rhombohedral CrRhCl6 (No. 146) by r2SCAN+U+rVV10 -> formation energy from the elements -1.14 eV per atom
hexagonal Ti2Nb3N6 (No. 193) by DFT (r2SCAN) -> formation energy from the elements -1.52 eV per atom
PbIn15Te8S16 (Cm) by HSEsol -> formation energy from the elements -0.54 eV per atom
Ba2RhPd (Pmma) by DFT (r2SCAN) -> formation energy from the elements -0.38 eV per atom
monoclinic KGaTi2O6 (No. 15) by r2SCAN+rVV10 -> formation energy from the elements -2.89 eV per atom
tetragonal La3AuO4 (No. 123) by DFT (r2SCAN) -> formation energy from the elements -3.14 eV per atom
tetragonal Cu2BeGeS4 (No. 121) by r2SCAN+rVV10 -> formation energy from the elements -0.60 eV per atom
cubic Li5AlF8 (No. 212) by DFT (r2SCAN) -> formation energy from the elements -3.38 eV per atom
rhombohedral Bi2Hf4N3 (No. 166) by DFT (r2SCAN) -> formation energy from the elements -1.27 eV per atom
tetragonal Ta2Se (No. 130) by r2SCAN+rVV10 -> formation energy from the elements -0.52 eV per atom
cubic Ni12In4N3 (No. 229) by DFT (r2SCAN) -> formation energy from the elements -0.12 eV per atom
tetragonal Ra3BaSrO(O2)4 (No. 129) by DFT (r2SCAN) -> formation energy from the elements -2.11 eV per atom
orthorhombic LaPbGe (No. 63) by DFT (r2SCAN) -> formation energy from the elements -0.69 eV per atom
cubic Li2MgNi (No. 216) by DFT (r2SCAN) -> formation energy from the elements 0.06 eV per atom
tetragonal Sr2ZnO2Cl2 (No. 139) by DFT (r2SCAN) -> formation energy from the elements -2.56 eV per atom
Sc2Zr5GeSe14 (P-1) by DFT (r2SCAN) -> formation energy from the elements -1.52 eV per atom
Ti3N2 (Immm) by DFT (r2SCAN) -> formation energy from the elements -1.68 eV per atom
orthorhombic Ca4Sc7ZrO16 (No. 26) by DFT (r2SCAN) -> formation energy from the elements -3.63 eV per atom
orthorhombic Ge2MoN4 (No. 74) by DFT (r2SCAN) -> formation energy from the elements -0.06 eV per atom
NpV2O6 (C2/m) by hybrid DFT (HSE06) -> formation energy from the elements -2.96 eV per atom
BaLaPd4GeSi3 (P4/mbm) by DFT (r2SCAN) -> formation energy from the elements -0.81 eV per atom
Cs2NaYBr6 (I4/m) by DFT (r2SCAN) -> formation energy from the elements -2.11 eV per atom
ThAs2 (P21/m) by DFT (r2SCAN) -> formation energy from the elements -1.21 eV per atom
rhombohedral Ga3VO7 (No. 160) by DFT (r2SCAN) -> formation energy from the elements -2.20 eV per atom